Simulation summary

VMo$_{2}$TaS$_{8}$ (P3m1, no. 156) | r2SCAN+rVV10 | net moment 0.13 μB/atom
Ta$_{2}$Ru (C2/m, no. 12) | r2SCAN meta-GGA | lattice constant a 10.24 Å | lattice constant b 3.174 Å | lattice constant c 6.523 Å | density 15.50 g/cm³ | mean distance to the nearest neighbour 2.685 Å | β of the conventional cell 110.6 °
Zr$_{8}$CoNiGa$_{2}$ (P422, no. 89) | MACE-MPA-0 (machine-learned potential) | energy of formation -0.37 eV/atom
C$_{4}$H$_{6}$P$_{10}$ (P2$_{1}$/c, no. 14) | r2SCAN+D3(BJ) | density 1.986 g/cm³ | mean distance to the nearest neighbour 1.582 Å | lattice constant a 4.201 Å | lattice constant b 14.54 Å | lattice constant c 9.963 Å | β of the conventional cell 91.86 °